We ran PBEsol on r2SCAN+rVV10 geometries on a substrate-free HfO$_2$ film 6 cation layers thick, cut parallel to the (010) plane of the monoclinic P21/c crystal (1 HCl(ads) per side per cell, cell area 26 Å²) (remark: not checked against measurements; sensitive to the arrangement of H) and found that its magnitude of the difference between its faces' vacuum levels is 0.00 eV.